Computed values

PBEsol (partly with r²SCAN force constants) + T-matrix and Boltzmann transport run on wurtzite GaN [P63mc], Pt on Ga's site, neutral, 3 unpaired electrons, 1e20 defects/cm³, averaged over directions (remark: the same calculation in r2SCAN missed its lab check; leaves out scattering by the defect's spin or reorientation) finished: LTC at 300 K with a 20 nm boundary MFP = 16.4 W/(m K), LTC at 300 K with a 100 nm boundary MFP = 35.1 W/(m K), LTC at 300 K with a 1000 nm boundary MFP = 58.2 W/(m K)
HSE06 (partly with r²SCAN force constants) + T-matrix and Boltzmann transport run on α-Al2O3 [R-3c], Ni incorporated on the Al sublattice, defect conc. 1E20/cm3, q = -1, 2 unpaired e⁻, directional avg., excl. free-carrier scattering (remark: the same calculation in r2SCAN missed its lab check on dopants that give free carriers; the defect's scattering is probably a little low; leaves out scattering by the defect's spin or reorientation) finished: LTC at 300 K with a 20 nm boundary MFP = 11.5 W/(m K), LTC at 300 K with a 100 nm boundary MFP = 18.5 W/(m K), LTC at 300 K with a 1000 nm boundary MFP = 27.1 W/(m K)
HSE06 (partly with r²SCAN force constants) + T-matrix and Boltzmann transport run on B3 AlAs, C incorporated on the Al sublattice, -1 charge state, excluding phonon scattering by free carriers (remark: the same calculation in r2SCAN missed its lab check on dopants that give free carriers; the defect's scattering is probably a little low; from a small supercell, whose images affect the defect strongly; the force constants are rough) finished: phonon thermal conductivity at 300 K and a defect density of 1 × 10¹⁷ cm⁻³ = 99.9 W/(m K), phonon thermal conductivity at 300 K and a defect density of 1 × 10¹⁸ cm⁻³ = 97.8 W/(m K), lattice thermal conductivity (LTC) with 1 × 10^19 defects/cm^3 at T = 300 K = 82.4 W/(m K), lattice thermal conductivity at 300 K for a defect concentration of 1 × 10²⁰ cm⁻³ = 41.0 W/(m K), lattice thermal conductivity at 300 K for a defect concentration of 1 × 10²¹ cm⁻³ = 13.1 W/(m K)
r²SCAN + T-matrix and Boltzmann transport run on beta-Si3N4 [P6_3/m], P incorporated on the N sublattice, 6h N site, charge +1, 1 unpaired electron, no free-carrier scattering, averaged over directions (remark: this method missed its lab check on dopants that give free carriers; the defect's scattering is probably a little low; leaves out scattering by the defect's spin or reorientation; rough, as it's largely extrapolated to long waves; this method makes the pure crystal's conductivity far too high) finished: lattice thermal conductivity at 300 K for a defect concentration of 1 × 10²¹ cm⁻³ = 27.5 W/(m K)
PBEsol (partly with r²SCAN force constants) + T-matrix and Boltzmann transport run on cubic diamond (C), substitutional Ti impurity, neutral charge state (remark: the same calculation in r2SCAN missed its lab check; from a small supercell, whose images affect the defect strongly) finished: phonon thermal conductivity at 300 K and a defect density of 1 × 10¹⁷ cm⁻³ = 2290 W/(m K), phonon thermal conductivity at 300 K and a defect density of 1 × 10¹⁸ cm⁻³ = 2130 W/(m K), lattice thermal conductivity (LTC) with 1 × 10^19 defects/cm^3 at T = 300 K = 1440 W/(m K), lattice thermal conductivity at 300 K for a defect concentration of 1 × 10²⁰ cm⁻³ = 563 W/(m K)
HSE06 (partly with r²SCAN force constants) + T-matrix and Boltzmann transport run on wurtzite AlN [P6_3mc], Ni at an interstitial site, neutral defects, 1 × 10²⁰ cm⁻³, directionally averaged (remark: the same calculation in r2SCAN missed its lab check) finished: lattice thermal conductivity κ_L at 300 K with the defect modeled as a massless force-constant perturbation = 220 W/(m K)
HSE06 (partly with r²SCAN force constants) + T-matrix and Boltzmann transport run on 4H-SiC [P63mc], Te on C's site, 4H polytype, quasi-cubic (k) C site, neutral, averaged over directions (remark: the same calculation in r2SCAN missed its lab check; from a small supercell, whose images affect the defect strongly) finished: phonon thermal conductivity at 300 K and a defect density of 1 × 10¹⁷ cm⁻³ = 463 W/(m K), phonon thermal conductivity at 300 K and a defect density of 1 × 10¹⁸ cm⁻³ = 421 W/(m K), lattice thermal conductivity (LTC) with 1 × 10^19 defects/cm^3 at T = 300 K = 309 W/(m K), lattice thermal conductivity at 300 K for a defect concentration of 1 × 10²⁰ cm⁻³ = 140 W/(m K)
r²SCAN + T-matrix and Boltzmann transport run on zinc-blende GaP [F-43m], C on Ga's site, charge -1, C relaxed off the site, no free-carrier scattering (remark: this method missed its lab check on dopants that give free carriers; the defect's scattering is probably a little low) finished: phonon thermal conductivity at 300 K and a defect density of 1 × 10¹⁷ cm⁻³ = 104 W/(m K), phonon thermal conductivity at 300 K and a defect density of 1 × 10¹⁸ cm⁻³ = 101 W/(m K), lattice thermal conductivity (LTC) with 1 × 10^19 defects/cm^3 at T = 300 K = 82.3 W/(m K), lattice thermal conductivity at 300 K for a defect concentration of 1 × 10²⁰ cm⁻³ = 41.0 W/(m K), lattice thermal conductivity at 300 K for a defect concentration of 1 × 10²¹ cm⁻³ = 16.1 W/(m K)
r²SCAN + T-matrix and Boltzmann transport run on diamond-cubic Ge [Fd-3m], substitutional S impurity, 1 × 10²⁰ cm⁻³ defects in the +1 charge state, 1 unpaired electron each, excluding scattering by free carriers (remark: this method missed its lab check on dopants that give free carriers; leaves out scattering by the defect's spin or reorientation; sensitive to a small gap between the defect's levels) finished: LTC at 300 K with a 20 nm boundary MFP = 6.71 W/(m K), LTC at 300 K with a 100 nm boundary MFP = 12.1 W/(m K), LTC at 300 K with a 1000 nm boundary MFP = 18.2 W/(m K)
HSE06 (partly with r²SCAN force constants) + T-matrix and Boltzmann transport run on ZnInGaO4 [R3m], V_O, direction-averaged, neutral defects on Ga3Zn1-coordinated oxygen sites of the ordered structure (remark: the same calculation in r2SCAN missed its lab check; the real, disordered material conducts heat much less well; a lower structure may have been missed; this charge state may not be the stable one) finished: phonon thermal conductivity at 300 K and a defect density of 1 × 10¹⁷ cm⁻³ = 25.4 W/(m K), phonon thermal conductivity at 300 K and a defect density of 1 × 10¹⁸ cm⁻³ = 25.3 W/(m K), lattice thermal conductivity (LTC) with 1 × 10^19 defects/cm^3 at T = 300 K = 24.8 W/(m K), lattice thermal conductivity at 300 K for a defect concentration of 1 × 10²⁰ cm⁻³ = 21.6 W/(m K), lattice thermal conductivity at 300 K for a defect concentration of 1 × 10²¹ cm⁻³ = 13.8 W/(m K)
r²SCAN + T-matrix and Boltzmann transport run on cubic AlP, C incorporated on the P sublattice, -1 charge state, excluding phonon scattering by free carriers (remark: this method missed its lab check on dopants that give free carriers; the defect's scattering is probably a little low) finished: phonon thermal conductivity at 300 K and a defect density of 1 × 10¹⁷ cm⁻³ = 106 W/(m K), phonon thermal conductivity at 300 K and a defect density of 1 × 10¹⁸ cm⁻³ = 105 W/(m K), lattice thermal conductivity (LTC) with 1 × 10^19 defects/cm^3 at T = 300 K = 98.8 W/(m K), lattice thermal conductivity at 300 K for a defect concentration of 1 × 10²⁰ cm⁻³ = 71.5 W/(m K), lattice thermal conductivity at 300 K for a defect concentration of 1 × 10²¹ cm⁻³ = 34.7 W/(m K)
PBEsol (partly with r²SCAN force constants) + T-matrix and Boltzmann transport run on zinc-blende InP, Bi incorporated on the P sublattice, neutral point defects, number density 1·10²⁰ cm⁻³ (remark: the same calculation in r2SCAN missed its lab check) finished: LTC at 300 K with a 20 nm boundary MFP = 3.49 W/(m K), LTC at 300 K with a 100 nm boundary MFP = 7.02 W/(m K), LTC at 300 K with a 1000 nm boundary MFP = 12.0 W/(m K)
r²SCAN + T-matrix and Boltzmann transport run on cubic BP, Sb incorporated on the B sublattice, neutral point defects, number density 1·10²⁰ cm⁻³ (remark: this method missed its lab check; rough, as its electronic state depends on the k-points) finished: phonon thermal conductivity at 300 K with the defect's mass mismatch but unchanged force constants = 136 W/(m K), lattice thermal conductivity at 300 K with defect scattering from force-constant changes only = 163 W/(m K)
r²SCAN + T-matrix and Boltzmann transport run on bixbyite In2O3, P incorporated on the In sublattice, +2 charge state on the C2 indium site, excluding phonon scattering by free carriers (remark: this method missed its lab check on dopants that give free carriers; the defect's scattering is probably a little low) finished: phonon thermal conductivity at 300 K and a defect density of 1 × 10¹⁷ cm⁻³ = 13.4 W/(m K), phonon thermal conductivity at 300 K and a defect density of 1 × 10¹⁸ cm⁻³ = 13.3 W/(m K), lattice thermal conductivity (LTC) with 1 × 10^19 defects/cm^3 at T = 300 K = 12.3 W/(m K), lattice thermal conductivity at 300 K for a defect concentration of 1 × 10²⁰ cm⁻³ = 8.34 W/(m K)
HSE06 (partly with r²SCAN force constants) + T-matrix and Boltzmann transport run on diamond cubic Si [Fd-3m], C at an interstitial site, neutral charge state (remark: the same calculation in r2SCAN missed its lab check; rough, as it's largely extrapolated to long waves; rough, as its electronic state depends on the k-points; rough, as an atom is too loosely held to be harmonic) finished: lattice thermal conductivity at 300 K for a defect concentration of 1 × 10²¹ cm⁻³ = 23.0 W/(m K)
r²SCAN + T-matrix and Boltzmann transport run on beta-Ga2O3 [C2/m], As on Ga's site, octahedral Ga site, charge +2, no free-carrier scattering, 1e20 defects/cm³, averaged over directions (remark: this method missed its lab check on dopants that give free carriers; the defect's scattering is probably a little low) finished: lattice thermal conductivity at 300 K with defect scattering from force-constant changes only = 17.2 W/(m K)